Task: estimate the optB88-vdW//rev-vdW-DF2 result for the elementary step MoF6* → MoF5* + F* on H-covered Mo(110) with 10.7 preadsorbed H atoms per nm² (slab area 1.12 × 10⁻¹⁴ cm² per cell) (remark: the same calculation in rev-vdW-DF2 missed its lab check on clean surfaces' barriers; the barrier may be too low, as DFT didn't follow the whole path; no saddle was found on the path).
Answer: energy of the proposed path's top relative to the gas-phase reactant -2.32 eV